DFT results

| formula | system | functional | remark | energy of dissociation at 0 K [eV] |
|---|---|---|---|---|
| gas-phase dissociation Fe(CO)4(CNMe)⁻ (in loosely held pieces) → Fe(CO)4⁻ + CNMe | CNMe: methyl isocyanide | ωB97M-V//ωB97X-D3(BJ) | not checked against measurements; the double hybrid and the other functionals disagree | 0.42 |
| the gas-phase dissociation SiClBrI⁺ → SiBrI⁺ + Cl | - | ωB97M-V//ωB97X-D3(BJ) | not checked against measurements | 4.34 |
| MnO2F⁻(g) → MnOF⁻(g) + O(g) | - | ωB97M-V//ωB97X-D3(BJ) | not checked against measurements; unsure, as CCSD(T) disagrees; the double hybrid and the other functionals disagree; a ground state's spin is unsure | 4.40 |
| gas-phase dissociation SnF4(OMe2)⁻ (in loosely held pieces) → SnF3(OMe2) + F⁻ | - | ωB97M-V//ωB97X-D3(BJ) | not checked against measurements | 3.23 |
| the gas-phase dissociation SiH2(OH2)⁺ → SiH(OH2)⁺ + H | - | ωB97M-V//ωB97X-D3(BJ) | not checked against measurements | 2.16 |
| gas-phase dissociation In(MeCp)Me2⁺ → In(MeCp)Me⁺ + CH3 | - | ωB97M-V//ωB97X-D3(BJ) | not checked against measurements | 1.10 |
| cleavage of an isolated Ir(N2)⁻ ion into Ir⁻ and neutral N2 | - | ωB97M-V//ωB97X-D3(BJ) | not checked against measurements; unsure, as CCSD(T) disagrees; includes a large, rough spin-orbit shift; a ground state's spin is unsure | 0.17 |
| formation of CCl2I⁺ by gas-phase elimination of atomic I from the rearranged molecular ion CCl2I2⁺ | - | ωB97M-V//ωB97X-D3(BJ) | not checked against measurements | 0.10 |